RPBE run on AlCo (Pm-3m), in shear on (123) along [11-1], other stresses relaxed (remark: not checked against measurements) finished: engineering shear strain γ at the ideal shear strength = 24.5 %
DFT-PBEsol run on Os (P63/mmc), in shear on (0001) along [1-100], other stresses relaxed (remark: not checked against measurements) finished: engineering shear strain γ at the ideal shear strength = 12.2 %
DFT-r2SCAN run on Al3Pd2 (P-3m1), D513 structure, in shear on (0001) along [-12-10], other stresses relaxed (remark: not checked against measurements; the indices depend on the axes' setting, which may be turned 180° about c from the usual one) finished: engineering shear strain γ at the ideal shear strength = 17.5 %
DFT-r2SCAN run on TiN (Fm-3m), in shear on (111) along [1-10], other stresses relaxed (remark: not checked against measurements; in r2SCAN an instability sets in before the peak) finished: engineering shear strain γ at the ideal shear strength = 24.5 %
DFT-PBEsol run on Be (P63/mmc), in shear on (10-10) along [-12-10], other stresses relaxed (remark: not checked against measurements) finished: engineering shear strain γ at the ideal shear strength = 15.3 %
DFT-r2SCAN run on AlTi (P4/mmm), L10 structure, in shear on (111) along [11-2], other stresses relaxed (remark: not checked against measurements; run without spin, though a magnetic state lies lower at the highest stress; in r2SCAN an instability sets in before the peak) finished: engineering shear strain γ at the ideal shear strength = 21 %
DFT-PBEsol run on CoSi2 (Fm-3m), fluorite-type structure, in shear on (110) along [1-10], other stresses relaxed (remark: not checked against measurements; in r2SCAN an instability sets in before the peak) finished: engineering shear strain γ at the ideal shear strength = 49 %
RPBE run on CuBe (Pm-3m), in shear on (110) along [001], other stresses relaxed (remark: not checked against measurements; in r2SCAN an instability sets in before the peak) finished: engineering shear strain γ at the ideal shear strength = 24.5 %
DFT-r2SCAN run on TiB2 (P6/mmm), AlB2-type structure, in shear on (10-10) along [-12-10], other stresses relaxed (remark: not checked against measurements) finished: engineering shear strain γ at the ideal shear strength = 28 %
RPBE run on ZnS (F-43m), in shear on (111) along [11-2], other stresses relaxed (remark: not checked against measurements; another distortion may set in much earlier) finished: engineering shear strain γ at the ideal shear strength = 52.5 %
DFT-PBEsol run on ZrSi2 (Cmcm), C49 structure, axes c < a < b, in shear on (010) along [001], other stresses relaxed (remark: not checked against measurements) finished: engineering shear strain γ at the ideal shear strength = 17.5 %
RPBE run on HfO2 (Pca21), polar orthorhombic structure, axes b < c < a, in shear on (001) along [010], other stresses relaxed (remark: not checked against measurements) finished: engineering shear strain γ at the ideal shear strength = 10.1 %
DFT-r2SCAN run on GeTe (R3m), polar rhombohedral structure, in shear on (11-20) along [-1101], other stresses relaxed (remark: not checked against measurements; the structure may change to another form before the highest stress) finished: engineering shear strain γ at the ideal shear strength = 11.3 %
r2SCAN+rVV10 run on MoS2 (P63/mmc), 2H polytype, in shear on (0001) along [1-100], other stresses relaxed (remark: not checked against measurements) finished: engineering shear strain γ at the ideal shear strength = 5.2 %
DFT-r2SCAN run on Al3Ti (I4/mmm), D022 structure, in shear on (001) along [010], other stresses relaxed (remark: not checked against measurements) finished: engineering shear strain γ at the ideal shear strength = 22.8 %
DFT-PBEsol run on Al3Ta (I4/mmm), D022 structure, in shear on (110) along [1-10], other stresses relaxed (remark: not checked against measurements; in r2SCAN an instability sets in before the peak) finished: engineering shear strain γ at the ideal shear strength = 17.5 %
RPBE run on ZrN (Fm-3m), in shear on (111) along [1-10], other stresses relaxed (remark: not checked against measurements) finished: engineering shear strain γ at the ideal shear strength = 24.5 %
DFT-r2SCAN run on Mo3Si (Pm-3n), Cr3Si-type structure, in shear on (001) along [110], other stresses relaxed (remark: not checked against measurements) finished: engineering shear strain γ at the ideal shear strength = 28 %
DFT-PBEsol run on AlP (F-43m), in shear on (111) along [11-2], other stresses relaxed (remark: not checked against measurements; another distortion may set in much earlier) finished: engineering shear strain γ at the ideal shear strength = 31.5 %
RPBE run on TiO2 (P42/mnm), rutile-type structure, in shear on (110) along [001], other stresses relaxed (remark: not checked against measurements; in r2SCAN an instability sets in before the peak) finished: engineering shear strain γ at the ideal shear strength = 22.9 %
RPBE run on Ru (Fm-3m), in shear on (001) along [110], other stresses relaxed (remark: not checked against measurements; in r2SCAN an instability sets in before the peak) finished: engineering shear strain γ at the ideal shear strength = 21 %